[WC] indium monosulfide (InS) [Pnnm]: calculated energy band gap = 1.63 eV; vs measured: band gap 1.9 eV (orthorhombic)
[PBEsol] Ca₃GeO₅ [P4̄3m], -1.5% biaxial (001) strain at constant perpendicular cell length: strain energy per atom = 5.042 meV per atom, average of the two in-plane principal stresses (tension taken as positive) = -3.522 GPa
[PBEsol] lanthanum copper oxide (LaCu₃O₄) [Pm3̄n], at a pressure of 4 GPa: DOS within ~0.4 eV of E_F = 0.394 states/eV per atom
[r²SCAN] tungsten manganese aluminum boride (WMn₂AlB₄) [Pmmm]: total magnetic moment per atom = 0.45 μB/atom
[PBEsol] Sr₄SiGeO₈ [Cmmm] (remark: doubtful): hole effective mass m_h* harmonically averaged over directions = 1.324 m_0
[vdW-DF-cx] Rb3AlF6 [I4/mmm]: calculated energy band gap = 5.88 eV
[r²SCAN] V₈Au intermetallic [I4/mmm], +1% [001] uniaxial strain: volume = 13.7 Å³ per atom
[vdW-DF-cx] NaCl-type tin telluride, +1.5% axial strain along [111] at fixed cross-section: strain energy per atom = 1.246 meV per atom, axial stress under uniaxial loading (tensile positive) = 0.870 GPa